DFT results

NbCoSi (P4/nmm), Ga substituting for Si, 1 in 8; GGA-PBEsol; substitutional energy 1.33 eV
Y5NiPb3 (P63/mcm), Ag substituting for Ni, 1 in 4; r2SCAN+rVV10; substitutional energy 0.18 eV
Ge4 Ni1 Pd3 (No. 6), tin replacing germanium (next to 2 Ge, 2 Ni and 4 Pd), sublattice concentration 1/16; MACE-MPA-0 (machine-learned potential); substitutional energy 0.12 eV
chalcopyrite CuGaSe$_2$, arsenic replacing selenium, sublattice concentration 1/16; GGA-PBEsol; substitutional energy 1.02 eV
F3 Fe1 In1 (No. 221), lead replacing indium, sublattice concentration 1/8; GGA-PBEsol; substitutional energy 0.69 eV
Ir1 V3 Zr2 (No. 166), tantalum replacing vanadium, sublattice concentration 1/12; PET-OMat-S (machine-learned potential); substitutional energy 0.22 eV
Ga2 La1 Pd1 Rh1 (No. 119), silicon replacing gallium, sublattice concentration 1/10; r²SCAN; substitutional energy -0.40 eV
Te6 Ti2 Zr1 (No. 162), molybdenum replacing titanium, sublattice concentration 1/6; rev-vdW-DF2; substitutional energy 2.14 eV
L12 TiPd$_3$, cobalt replacing palladium, sublattice concentration 1/24; GGA-PBEsol; substitutional energy 0.55 eV
Ge1 Hf1 Y1 (No. 129), scandium replacing hafnium, sublattice concentration 1/8; GGA-PBEsol; substitutional energy -0.08 eV
Ga1 Mg3 (No. 59), tin replacing gallium, sublattice concentration 1/8; PET-MAD-S 1.6 (machine-learned potential); substitutional energy 0.00 eV
Ag1 Al6 Ni1 Ru2 (No. 5), zinc replacing aluminum (site 4 of 6), sublattice concentration 1/18; r2SCAN+SOC (remark: doubtful: it includes the strain energy of another functional's geometry); substitutional energy 0.80 eV
Ba1 F4 H2 O2 Te1 (No. 31), bismuth replacing tellurium, sublattice concentration 1/4; r2SCAN+D3(BJ) (remark: doubtful: it includes the strain energy of another functional's geometry); substitutional energy 0.61 eV
clinoenstatite-type MgGeO$_3$, sulfur replacing oxygen (site 2 of 3), sublattice concentration 1/24; HSE06; substitutional energy 3.64 eV
ε-FeSi-type NiSi, beryllium replacing nickel, sublattice concentration 1/16; LDA (remark: doubtful: it includes the strain energy of another functional's geometry); substitutional energy 2.29 eV
Al4 Ca3 Pd4 (No. 121), zinc replacing palladium, sublattice concentration 1/12; r²SCAN; substitutional energy 1.19 eV
C5 Ti4 W4 (No. 160), hafnium replacing titanium (3-fold site), sublattice concentration 1/8; PET-MAD-S 1.6 (machine-learned potential); substitutional energy 0.26 eV
Cr1 Mn3 V4 (No. 123), niobium replacing chromium, sublattice concentration 1/4; BEEF-vdW (remark: doubtful: it includes the strain energy of another functional's geometry); substitutional energy 0.95 eV
Cu2 O5 W1 (No. 12), nitrogen replacing oxygen (4-fold site), sublattice concentration 1/20; r²SCAN; substitutional energy 3.53 eV
stannite Cu$_2$ZnGeSe$_4$ (No. 121), tin replacing copper, sublattice concentration 1/8; HSE06 (remark: doubtful: it includes the strain energy of another functional's geometry); substitutional energy 2.50 eV
Nb2 Se6 Ti1, chlorine replacing selenium (next to 1 Nb and 2 Ti) in a sheet, sublattice concentration 1/18; PET-MAD-S 1.6 (machine-learned potential); substitutional energy -1.16 eV
tetragonal PbTiO$_3$ (No. 99), manganese replacing titanium, sublattice concentration 1/8; GGA-PBEsol; substitutional energy 4.61 eV
InGaAl3P5 (P1), Cd substituting for Al (site 2 of 3), 1 in 12; HSE06 (remark: doubtful: it includes the strain energy of another functional's geometry); substitutional energy 2.47 eV
Ga1 Ge1 Mn1 (No. 129), mercury replacing gallium, sublattice concentration 1/8; GGA-PBEsol; substitutional energy 0.97 eV